Calculated properties

β-Si3N4 (P63/m), Ge on Si's site next to Ge on Si's site, net spin 1 μB at charge -1 and 0 μB at charge -2, in a metastable form at charge -2 by HISS (remark: one charge is never the lowest (negative U); such values missed their lab check) → reorganization energy in charge state -1, from the optimized geometry of charge state -2 1.64 eV, Huang–Rhys factor in charge state -1, starting from the geometry of charge state -2 37, ħω_eff, charge state q = -1, along the -1/-2 configuration coordinate 41 meV, reorganization energy in charge state -2, from the optimized geometry of charge state -1 1.39 eV, Huang–Rhys factor in charge state -2, starting from the geometry of charge state -1 29, ħω_eff, charge state q = -2, along the -1/-2 configuration coordinate 43 meV
amorphous ternary oxide containing indium and gallium in a mole ratio of 1 to 5, O vacancy (charge +1; the missing O was bonded to 3 Ga; nearest metals Ga at 1.8 Å, Ga at 2.2 Å, Ga at 2.2 Å, Ga at 2.7 Å and Ga at 3.4 Å) by hybrid DFT (HSE06) (remark: not checked against measurements; a learned potential made the glass) → energy with respect to the mean of the two adjacent charge states (positive means this state is never stable) 1.31 eV
a free-standing (110) film of 6 cation layers cut from tetragonal (P42/nmc) HfO2, indexed on a 3.6 × 3.6 × 5.2 Å cell, with 1 × (O replaced by NH) on each face per 26 Å² cell by PBEsol on r2SCAN+rVV10 geometries (remark: not checked against measurements; the film left that phase as it relaxed, and what it became depends on the search; the bare film was held to its symmetry) → ΔE per O → NH substitution vs. the bare slab (NH₃ in, H₂O out, negative if favorable) -0.172 eV
rhodium aluminide (Pm3̄m, #221), germanium-on-aluminum substitution (GeAl) by optB86b-vdW on r2SCAN geometries (remark: not checked against measurements) → Ge impurity formation energy, referenced to bulk Ge and bulk Al 1.79 eV
As_Ga near the Al₂O₃/GaAs(001) interface with As termination of the GaAs, 2.5 Å from interface 2 on the GaAs side, lower As-terminated GaAs (001) abutting Al₂O₃, 4×As coordination by HISS (remark: one site in one model; the same calculation in HSE06 missed its lab check) → effective U for charge state +1 0.09 eV
α-quartz silicon dioxide, germanium-on-silicon substitution next to lithium at an interstitial site (Ge_Si–Liᵢ), charge -1, atom: Li with 4 O at 1.74 to 2.18 Å, part of the defect by HSE06 ΔSCF on r2SCAN geometries (remark: such values missed their lab check, which had only other elements) → Li 1s core-level shift with respect to the lithium interstitial in the +1 charge state -4.17 eV
monoclinic arsenic selenide (P2₁/c, #14), argon at an interstitial site (Arᵢ) by hybrid DFT (HSE06) (remark: the carriers may be the host's own; a lower state may be missing; the guest may have taken a host atom's site; this method missed its lab check) → maximum stable charge state 2 e
a-InGaZnO₄ (cooling rate 3 K/ps), O atom (bonded to 1 Ga and 3 Zn; 2.54 Å from the defect) at an O vacancy holding one H (charge +1; as H on metal; the missing O was bonded to 2 In and 2 Zn; nearest metals Zn at 1.9 Å, In at 2.0 Å, Zn at 2.3 Å, In at 2.4 Å and Ga at 3.4 Å) by HSE06 on r2SCAN geometries (remark: such values missed their lab check; a learned potential made the glass) → electric quadrupole coupling constant C_Q of the O-17 nucleus -3.13 MHz